Simulation summary

O4RuY [P21/c, #14], (001) slab, d_slab = 10.8 Å; HSE06; density of states within about 0.2 eV of the Fermi level: 0.186 states/eV per atom
As4Nb5Pd4 [I4/m, #87], (110) slab, d_slab = 7.4 Å; HSE06; density of states within about 0.2 eV of the Fermi level: 0.334 states/eV per atom
Co3Pt [I4/mmm], (100) surface, 9.0 Å film; HSE06 (remark: doubtful: the cells may be in different spin or electronic states, so their differences needn't come from the stated change); density of states within about 0.2 eV of the Fermi level: 0.249 states/eV per atom; spin polarisation near the Fermi level: -10.91 %; largest spin moment on one atom: 2.312 μB
AgAu3 [P63/mmc, #194], (0001) slab, d_slab = 4.8 Å; MS0 (remark: doubtful); density of states within about 0.2 eV of the Fermi level: 0.193 states/eV per atom